First-principles data

When substitutional platinum in hcp Ir in #194 (1 in 36) is calculated with r2SCAN meta-GGA (remark: doubtful: it includes the strain energy of another functional's geometry), the energy of substitution is 0.35 eV.
We ran GGA-PBE on an antimony atom occupying a selenium lattice site in marcasite-type FeSe₂ in #58 (1 in 16) (remark: doubtful: the moment doesn't fit the electron count, so bands are partly filled on this k-mesh) and found that its total magnetization of the cell is 0.832 Bohr magnetons and its maximum atom-resolved spin moment is 0.182 Bohr magnetons.